Calculated properties

1. NbMoSe₄ (space group Pm, #6): rev-vdW-DF2 heat of formation -0.77 eV per atom
2. TaAu₄ (space group I4/mmm, #139): r²SCAN heat of formation -0.06 eV per atom
3. NiPS (space group P2₁3, #198): r²SCAN heat of formation -0.42 eV per atom
4. CdPbBi2 (space group R-3m): r²SCAN+rVV10 heat of formation 0.08 eV per atom
5. BaSn2Ge (space group Cmcm): r²SCAN heat of formation -0.43 eV per atom
6. HgSn2S5 (space group P21/m): r²SCAN+rVV10 heat of formation -0.34 eV per atom
7. Ag₄TeS₇ (space group P1, #1): r²SCAN heat of formation -0.02 eV per atom
8. MoTcZn (space group P4/nmm, #129), spin polarisation off: r²SCAN heat of formation 0.06 eV per atom
9. Sc3B4S (space group P-6m2): r²SCAN heat of formation -1.14 eV per atom
10. K₂TaNbN₄ (space group I-4, #82): r²SCAN heat of formation -1.05 eV per atom
11. V2In7C (space group R-3m): r²SCAN heat of formation -0.14 eV per atom
12. CsNi2Se3 (space group R-3m): r²SCAN+rVV10 heat of formation -0.67 eV per atom
13. DyPtGe (space group Pnma): r²SCAN heat of formation -1.25 eV per atom
14. KPO₂F₂ (space group Pnma, #62): r²SCAN heat of formation -2.70 eV per atom
15. Rb₂MgCdI₆ (space group Fm-3m, #225): r²SCAN+rVV10 heat of formation -1.20 eV per atom
16. Li6BeO4 (space group Pban): r²SCAN heat of formation -2.07 eV per atom